DFT results

formula & space group & system & method & single-atom beryllium binding energy in the host [eV] & relaxation volume of one Be interstitial [Å^3] & ΔM$_{tot}$ of the cell on adding one Be atom [Bohr magnetons] \\
\hline
TaRh$_{4}$Zn$_{3}$ & P4/mmm & interstitial Be atom (Be$_{i}$) & r2SCAN meta-GGA & -1.79 & 11.1 & 0.00 \\
Ta$_{2}$GaC MAX phase & - & interstitial Be atom (Be$_{i}$) & r2SCAN meta-GGA & -0.46 & 2.7 & 0.00 \\
Ti5TaC5 & C2/m & interstitial Be & r2SCAN meta-GGA & -1.55 & 5.3 & 0.00 \\